DFT results

MoSeTe (P2$_{1}$/m, No. 11) was studied in PBE+D3(BJ), where its density of electronic states g(E) within roughly 0.4 eV on either side of the Fermi level equals 0.350 states/eV per atom.
A neutral Ta antisite on the W site in TaWTe$_{4}$ (P-6m2, No. 187) (24 atoms per supercell) was studied in r2SCAN+rVV10 (remark: doubtful), where its density of electronic states g(E) within roughly 0.4 eV on either side of the Fermi level equals 0.552 states/eV per atom.
Within RPBE, TiAl$_{2}$GaO$_{6}$ (R3, No. 146) (remark: doubtful) is found to have a density of electronic states g(E) within roughly 0.4 eV on either side of the Fermi level of 0.314 states/eV per atom and a spin polarisation near the Fermi level of 98.91 %.
Zr$_{4}$C$_{3}$N (Pm-3m, No. 221) was studied in PBE (remark: doubtful), where its density of electronic states g(E) within roughly 0.4 eV on either side of the Fermi level equals 0.203 states/eV per atom.
Within PBEsol, a Bi-for-W substitution in Ta$_{2}$WMo$_{2}$C$_{5}$ (P3m1, No. 156) (on 1 of 4 sublattice sites) is found to have a density of electronic states g(E) within roughly 0.4 eV on either side of the Fermi level of 0.402 states/eV per atom.
Within PBE, PdZrWS6 (Cm) is found to have a density of electronic states g(E) within roughly 0.4 eV on either side of the Fermi level of 0.204 states/eV per atom.
VWCrN$_{3}$ (P3m1, No. 156) was studied in LDA, where its density of electronic states g(E) within roughly 0.4 eV on either side of the Fermi level equals 0.584 states/eV per atom.
A neutral S vacancy (site 5 of 8) in NbWMo2S8 (P3m1) (36-atom cell) was studied in rev-vdW-DF2 (remark: doubtful), where its density of electronic states g(E) within roughly 0.4 eV on either side of the Fermi level equals 0.237 states/eV per atom.
Within PBEsol, Mo substituting for Ru in RuCoAl2 (Fm-3m) (1 in 8) is found to have a density of electronic states g(E) within roughly 0.4 eV on either side of the Fermi level of 0.531 states/eV per atom, a spin polarisation near the Fermi level of -8.56 %, a M$_{tot}$ per cell of 2.601 μ_B and a largest local magnetic moment (spin contribution) of 1.017 μ_B.
Within optB88-vdW, a P-for-C substitution in HfNbC$_{2}$ (P3m1, No. 156) (on 1 of 18 sublattice sites) is found to have a density of electronic states g(E) within roughly 0.4 eV on either side of the Fermi level of 0.352 states/eV per atom.
Within r2SCAN, IrPt$_{3}$Si$_{4}$ (Pm, No. 6) is found to have a density of electronic states g(E) within roughly 0.4 eV on either side of the Fermi level of 0.212 states/eV per atom.
Within PBEsol, a neutral Cr self-interstitial in ThCr$_{2}$Si$_{2}$ (I4/mmm, No. 139) (25 atoms per supercell) is found to have a density of electronic states g(E) within roughly 0.4 eV on either side of the Fermi level of 0.833 states/eV per atom, a spin polarisation near the Fermi level of -0.22 %, a M$_{tot}$ per cell of 0.733 μ_B and a largest local magnetic moment (spin contribution) of 1.830 μ_B.
Within PBE, an Al-for-Fe substitution in filled skutterudite LaFe$_{4}$P$_{12}$ (dopant: Al, 25%) is found to have a density of electronic states g(E) within roughly 0.4 eV on either side of the Fermi level of 0.161 states/eV per atom.
Within PBE, a neutral Al antisite on the Cd site in MgSc$_{4}$CdAl$_{2}$ (R-3m, No. 166) (32 atoms per supercell) is found to have a density of electronic states g(E) within roughly 0.4 eV on either side of the Fermi level of 0.646 states/eV per atom.
Ru$_{2}$PtAg (P3m1, No. 156) was studied in PBEsol, where its density of electronic states g(E) within roughly 0.4 eV on either side of the Fermi level equals 0.686 states/eV per atom.
MgZn2As2P4 (P-42m) was studied in LDA, where its density of electronic states g(E) within roughly 0.4 eV on either side of the Fermi level equals 0.249 states/eV per atom.
CoPtNi (P3m1, No. 156) was studied in AM05, where its density of electronic states g(E) within roughly 0.4 eV on either side of the Fermi level equals 1.150 states/eV per atom, its spin polarisation near the Fermi level equals -65.56 % and its largest local magnetic moment (spin contribution) equals 1.901 μ_B.
Within PBE, a B-for-C substitution (site 2 of 3) in Hf$_{2}$Ti$_{2}$C$_{3}$N (R3m, No. 160) (dopant: B, 16.7%) is found to have a density of electronic states g(E) within roughly 0.4 eV on either side of the Fermi level of 0.220 states/eV per atom.
Al$_{2}$InGaN$_{3}$As (Amm2, No. 38) was studied in PBEsol (remark: doubtful: the k-mesh, or the interpolation on it, may be too coarse), where its density of electronic states g(E) within roughly 0.4 eV on either side of the Fermi level equals 0.085 states/eV per atom.
The neutral C vacancy (site 2 of 4) in VSi$_{3}$C$_{4}$ (P3m1, No. 156) (32 atoms per supercell) was studied in PBE, where its density of electronic states g(E) within roughly 0.4 eV on either side of the Fermi level equals 0.258 states/eV per atom, its spin polarisation near the Fermi level equals 21.31 %, its M$_{tot}$ per cell equals 3.997 μ_B and its largest local magnetic moment (spin contribution) equals 1.064 μ_B.
A neutral Li interstitial defect in Ge$_{3}$Sn (P-4m2, No. 115) (32 atoms per supercell) was studied in optB88-vdW, where its density of electronic states g(E) within roughly 0.4 eV on either side of the Fermi level equals 0.161 states/eV per atom.
Within PBEsol, a neutral Ir self-interstitial in Ir (27 atoms per supercell) is found to have a density of electronic states g(E) within roughly 0.4 eV on either side of the Fermi level of 0.912 states/eV per atom.
Within LDA, Si$_{4}$GeC$_{3}$ (P-43m, No. 215) (remark: doubtful) is found to have a density of electronic states g(E) within roughly 0.4 eV on either side of the Fermi level of 0.113 states/eV per atom.
WCoMo$_{2}$ (C2/m, No. 12) was studied in PBEsol, where its density of electronic states g(E) within roughly 0.4 eV on either side of the Fermi level equals 0.987 states/eV per atom.